Calculated properties

second transition state (TS2) of neutral aqueous hydrolysis of the Si–N bond in the Si3N4 cluster model Si(OH)3–NHSi(NH2)3, 3 further explicit waters, in pure water, associative path; at this point: H transfer
functional: B3LYP-D4/C-PCM
Si(central)–N(leaving) bond length: 1.970 angstrom
imaginary frequency magnitude: 995 1/cm

the second intermediate in the aqueous cleavage of the Si-N bond of Si(OH)3-N(CH3)SiH3 (a cluster model of SiCN) by OH⁻, 3 further explicit waters, etchant at 1 mol/L, associative path; at this point: adduct
functional: B3LYP-D4/C-PCM
Si(central)–N(leaving) bond length: 2.105 angstrom

fourth intermediate in the aqueous cleavage of the Si-N bond of Si(NHSiH3)2(NH2)-NHSiH3 (a cluster model of silicon nitride) by water (helped by NH3), 3 further explicit waters, etchant at 1 mol/L, associative path; at this point: adduct
functional: B3LYP-D4/C-PCM
Si(central)–N(leaving) bond length: 2.041 angstrom
new-bond length d(Si–O): 1.606 angstrom
∠(new ligand–central atom–leaving group): 88 deg

first intermediate in the aqueous acid hydrolysis of the Si-N bond of Si(NH2)2(OH)-NHSiH3 (a cluster model of silicon nitride) with H3O⁺, 6 further explicit waters, etchant at 1 mol/L, associative path; at this point: adduct
functional: B3LYP-D4/C-PCM
Si(central)–N(leaving) bond length: 1.728 angstrom

the second transition state in the aqueous cleavage of the Si-N bond of Si(NH2)3-NH2 (a cluster model of silicon nitride) by OH⁻, 4 further explicit waters, etchant at 1 mol/L, associative path; at this point: H transfer
functional: B3LYP-D4/C-PCM
Si(central)–N(leaving) bond length: 1.919 angstrom
imaginary frequency magnitude: 981 1/cm

third transition state in the aqueous cleavage of the Si-N bond of Si(NH2)F2-NHSiH3 (a cluster model of silicon nitride) by H3PO4 with H3O⁺, 3 further explicit waters, etchant at 1 mol/L, its parts already together, associative path; at this point: Si-O forms
functional: B3LYP-D4/C-PCM
Si(central)–N(leaving) bond length: 1.905 angstrom
imaginary frequency magnitude: 80 1/cm
incipient Si–O bond length: 3.085 angstrom
bond angle between the attacking and departing groups: 93 deg

first intermediate in the aqueous cleavage of the Si-N bond of Si(OSi(OH)3)(OH)2-NHSiH3 (a cluster model of nitride with silica on it) by OH⁻ with N(CH3)4⁺, 3 further explicit waters, etchant at 1 mol/L, its parts already together, associative path; at this point: adduct
functional: B3LYP-D4/C-PCM
Si(central)–N(leaving) bond length: 1.765 angstrom

the third transition state in the aqueous cleavage of the Si-N bond of SiF3-N(SiH3)2 (a cluster model of silicon nitride) by water (helped by acetic acid), 3 further explicit waters, etchant at 1 mol/L, associative path; at this point: H transfer
functional: B3LYP-D4/C-PCM
Si(central)–N(leaving) bond length: 1.820 angstrom
imaginary frequency magnitude: 996 1/cm

transition state no. 3 for nucleophilic F⁻ cleavage of the Si-N bond in the silicon nitride cluster model SiF3-N(SiH3)2, in water, 4 further explicit waters, etchant at 1 mol/L, associative path; at this point: 3 H transfers
functional: B3LYP-D4/C-PCM
Si(central)–N(leaving) bond length: 1.904 angstrom
imaginary frequency magnitude: 650 1/cm

second transition structure in the reaction where the HF2⁻ anion cleaves the Si–N bond of SiF3–N(SiH3)2 (a molecular model of silicon nitride) in water, 4 further explicit waters, etchant at 1 mol/L, associative path; at this point: Si-F forms and H transfer
functional: B3LYP-D4/C-PCM
Si(central)–N(leaving) bond length: 1.762 angstrom
imaginary frequency magnitude: 114 1/cm
incipient Si–F bond length: 2.362 angstrom
bond angle between the attacking and departing groups: 179 deg

third TS in the aqueous hydrolytic cleavage of the Si-N bond of SiF3-NHCH3 (a cluster model of SiCN) with H3PO4 as helper, 3 further explicit waters, etchant at 1 mol/L, associative path; at this point: Si-O forms
functional: B3LYP-D4/C-PCM
Si(central)–N(leaving) bond length: 1.910 angstrom
imaginary frequency magnitude: 86 1/cm
incipient Si–O bond length: 2.889 angstrom
bond angle between the attacking and departing groups: 96 deg

first intermediate of Si-N bond rupture in Si(CH3)(NH2)2-NHSiH3 (cluster representation of SiCN) by HF2⁻ and NH4⁺ in water, 3 further explicit waters, etchant at 1 mol/L, its parts already together, associative path; at this point: adduct
functional: B3LYP-D4/C-PCM
Si(central)–N(leaving) bond length: 1.744 angstrom
new-bond length d(Si–F): 1.745 angstrom
∠(new ligand–central atom–leaving group): 90 deg